DFT results

[MACE-MPA-0 (machine-learned potential)] ZrPtGe (F-43m, #216): G_VRH = 55.69 GPa, isotropic Young's modulus in the Voigt–Reuss–Hill (VRH) scheme = 150.1 GPa, elastic stiffness c11 = 214.2 GPa, elastic stiffness c12 = 139.3 GPa, elastic stiffness c44 = 72.64 GPa, isotropic Poisson ratio (VRH) = 0.348
[MACE-MPA-0 (machine-learned potential)] TaNbV2N4 (Pmm2, #25): G_VRH = 123.7 GPa, isotropic Young's modulus in the Voigt–Reuss–Hill (VRH) scheme = 328.8 GPa, isotropic Poisson ratio (VRH) = 0.329, longitudinal wave speed c_L in a polycrystal = 7.355 km/s, polycrystalline transverse sound velocity = 3.710 km/s, θ_D^el = 575.3 K
[DFT-PBEsol] SnSi5C6 (P3m1): G_VRH = 156.4 GPa, isotropic Young's modulus in the Voigt–Reuss–Hill (VRH) scheme = 372.6 GPa, elastic stiffness c11 = 429.6 GPa, elastic stiffness c12 = 105.2 GPa, elastic stiffness c13 = 60.27 GPa
[DFT-PBEsol] Ga3AlN2P2 (Cmm2, #35): G_VRH = 65.21 GPa, isotropic Young's modulus in the Voigt–Reuss–Hill (VRH) scheme = 165.6 GPa, isotropic Poisson ratio (VRH) = 0.270, empirical Vickers hardness estimate = 9.846 GPa, longitudinal wave speed c_L in a polycrystal = 6.819 km/s, polycrystalline transverse sound velocity = 3.830 km/s
[SevenNet-0 (machine-learned potential)] Ta3Nb3Ir2 (Pmm2, #25): G_VRH = 48.86 GPa, isotropic Young's modulus in the Voigt–Reuss–Hill (VRH) scheme = 136.5 GPa, isotropic Poisson ratio (VRH) = 0.397, longitudinal wave speed c_L in a polycrystal = 4.460 km/s, polycrystalline transverse sound velocity = 1.843 km/s, θ_D^el = 239.6 K
[PET-OMat-S (machine-learned potential)] Ca2TiGeO6 (Fm-3m, #225): G_VRH = 104.2 GPa, isotropic Young's modulus in the Voigt–Reuss–Hill (VRH) scheme = 261.0 GPa, elastic stiffness c11 = 310.9 GPa, elastic stiffness c12 = 108.6 GPa, elastic stiffness c44 = 106.2 GPa, isotropic Poisson ratio (VRH) = 0.253
[SevenNet-l3i5 (machine-learned potential)] AgIn3As2Se2 (P-4m2): G_VRH = 17.30 GPa, isotropic Young's modulus in the Voigt–Reuss–Hill (VRH) scheme = 46.36 GPa, elastic stiffness c11 = 77.55 GPa, elastic stiffness c12 = 28.73 GPa, elastic stiffness c13 = 39.65 GPa, elastic stiffness c33 = 62.25 GPa
[PET-MAD-S 1.6 (machine-learned potential)] CaAuAs (P-6m2, #187): G_VRH = 25.90 GPa, isotropic Young's modulus in the Voigt–Reuss–Hill (VRH) scheme = 67.68 GPa, elastic stiffness c11 = 125.4 GPa, elastic stiffness c12 = 65.67 GPa, elastic stiffness c13 = 24.72 GPa, elastic stiffness c33 = 76.91 GPa
[PET-OMat-S (machine-learned potential)] CaAl3Ge (Cm) (remark: doubtful): G_VRH = 9.63 GPa, isotropic Young's modulus in the Voigt–Reuss–Hill (VRH) scheme = 27.31 GPa, isotropic Poisson ratio (VRH) = 0.418, longitudinal wave speed c_L in a polycrystal = 4.698 km/s, polycrystalline transverse sound velocity = 1.759 km/s, θ_D^el = 216.6 K
[DFT-PBEsol] CsHgInF6 (P312, #149): G_VRH = 7.95 GPa, isotropic Young's modulus in the Voigt–Reuss–Hill (VRH) scheme = 21.61 GPa, elastic stiffness c11 = 49.67 GPa, elastic stiffness c12 = 35.44 GPa, elastic stiffness c13 = 16.55 GPa
[GFN1-xTB (tight binding)] GaAl4P5 (Imm2, #44): G_VRH = 37.31 GPa, isotropic Young's modulus in the Voigt–Reuss–Hill (VRH) scheme = 94.33 GPa, isotropic Poisson ratio (VRH) = 0.264, empirical Vickers hardness estimate = 5.634 GPa, longitudinal wave speed c_L in a polycrystal = 6.751 km/s, polycrystalline transverse sound velocity = 3.822 km/s
[DFT-PBEsol] InGeSbTe3 (P3m1, #156): G_VRH = 26.39 GPa, isotropic Young's modulus in the Voigt–Reuss–Hill (VRH) scheme = 65.49 GPa, elastic stiffness c11 = 80.16 GPa, elastic stiffness c12 = 19.59 GPa, elastic stiffness c13 = 32.06 GPa, elastic stiffness c33 = 53.70 GPa
[SevenNet-l3i5 (machine-learned potential)] Hf3Nb3Pd2 (Immm, #71): G_VRH = 21.97 GPa, isotropic Young's modulus in the Voigt–Reuss–Hill (VRH) scheme = 62.67 GPa, maximum zone-centre vibrational frequency of the computational cell = 163.6 cm^-1, isotropic Poisson ratio (VRH) = 0.426, longitudinal wave speed c_L in a polycrystal = 3.887 km/s, polycrystalline transverse sound velocity = 1.393 km/s
[PET-OMAD-S (machine-learned potential)] V6In2N (Fm-3m, #225): G_VRH = 51.31 GPa, isotropic Young's modulus in the Voigt–Reuss–Hill (VRH) scheme = 141.1 GPa, elastic stiffness c11 = 208.5 GPa, elastic stiffness c12 = 177.6 GPa, elastic stiffness c44 = 107.8 GPa, isotropic Poisson ratio (VRH) = 0.375
[DFT-PBEsol] CdZn2HgSeTe3 (Cm): G_VRH = 18.42 GPa, isotropic Young's modulus in the Voigt–Reuss–Hill (VRH) scheme = 48.97 GPa, maximum zone-centre vibrational frequency of the computational cell = 185.4 cm^-1, alloy formation enthalpy from the R3m parent compounds CdHg3SeTe3 and CdZn3SeTe3 = 4.229 meV/atom, isotropic Poisson ratio (VRH) = 0.329, longitudinal wave speed c_L in a polycrystal = 3.369 km/s
[PET-OMAD-S (machine-learned potential)] Al3Ge (Pm-3m): G_VRH = 19.87 GPa, isotropic Young's modulus in the Voigt–Reuss–Hill (VRH) scheme = 54.62 GPa, elastic stiffness c11 = 90.84 GPa, elastic stiffness c12 = 63.34 GPa, elastic stiffness c44 = 25.43 GPa, isotropic Poisson ratio (VRH) = 0.374